Simulation summary

r2SCAN+rVV10 gives Y2CClF (P3m1) an E_form of -2.29 eV/atom.
r²SCAN predicts that NaV2O5 (P-1) has an E_form of -2.56 eV/atom.
r2SCAN+rVV10 predicts that SrDy3Si4 (strontium dysprosium silicide) (Pmmn) has an E_form of -0.82 eV/atom.
r2SCANh predicts that KLaMg4Zn12N12 (P312) has an E_form of -0.30 eV/atom.
r2SCAN+rVV10 gives CsYAl2Sb2Te2 (P-3m1) an E_form of -0.84 eV/atom.
r2SCAN+U gives MoO2 (I4/m) an E_form of -1.93 eV/atom. Experiment gives MoO2 (P21/c) a formation enthalpy of -588.2 kJ/mol, or -2.032 eV/atom.
r²SCAN predicts that SrCaRu2Al2B (I4mm) has an E_form of -0.46 eV/atom.
r2SCAN+rVV10 predicts that CsSe4S5 (P-1) has an E_form of -0.19 eV/atom.
r²SCAN predicts that K2Ca4Si8O21 (P-1) has an E_form of -3.11 eV/atom.
r²SCAN gives RbSrAu3 intermetallic (Cmcm) an E_form of -0.56 eV/atom.
GGA-PBEsol predicts that Bi2Se (bismuth selenide) (P-3m1) has an E_form of -0.20 eV/atom.
r²SCAN gives LuTa3O9 (lutetium tantalum oxide) (P2_1/m) an E_form of -3.29 eV/atom.
r²SCAN predicts that Zr4Pb3C3 (R-3m) has an E_form of -0.69 eV/atom.
r2SCAN+rVV10 gives Cu3TaTe2Se2 (F-43m) an E_form of -0.42 eV/atom.
r2SCAN+rVV10 predicts that MgIn2 intermetallic (I4/mmm) has an E_form of -0.07 eV/atom.
r²SCAN gives CaAcAlHfO6 (P21) an E_form of -3.60 eV/atom.
r²SCAN predicts that Pt8Zn6Te (platinum zinc telluride) (P4/mmm) has an E_form of -0.50 eV/atom.
r²SCAN predicts that Rb3SrIO6 (C2/m) has an E_form of -1.57 eV/atom.
r2SCAN+rVV10 gives LaNbO4 (lanthanum niobium oxide) (Pbcn) an E_form of -3.45 eV/atom.
r2SCANh gives Lu15UW7SbO48 (P1) an E_form of -3.22 eV/atom.
r²SCAN predicts that NaCa3Dy2Ru6Si6 (P4mm) has an E_form of -0.76 eV/atom.
r2SCAN+U predicts that Ca12Ti11H2O33 (P1) has an E_form of -3.27 eV/atom.
r2SCAN+U predicts that AcFeGe2O7 (P3_121) has an E_form of -2.31 eV/atom.
r2SCAN+rVV10 predicts that TlNb2S4 (R-3m) has an E_form of -1.11 eV/atom.
r²SCAN predicts that LaIrIn (Pnma) has an E_form of -0.78 eV/atom.
r²SCAN gives MnCoB8 (P2/m) an E_form of -0.13 eV/atom.
r²SCAN gives LiBiS2 (lithium bismuth sulfide) (Fdd2) an E_form of -0.84 eV/atom.
r²SCAN gives KZr2O2N (P6_3/mmc) (without spin polarization) an E_form of -2.33 eV/atom.
r²SCAN predicts that Au3Zn intermetallic (I4/mmm) has an E_form of -0.12 eV/atom.
r²SCAN predicts that Co4NiGe (cobalt nickel germanide) (C2/m) has an E_form of 0.00 eV/atom.
r²SCAN predicts that Sr7Cu16ZnO24 (strontium copper zinc oxide) (P1) has an E_form of -1.45 eV/atom.
r2SCAN+rVV10 gives Hf4Ge6SbTe (Amm2) an E_form of -0.59 eV/atom.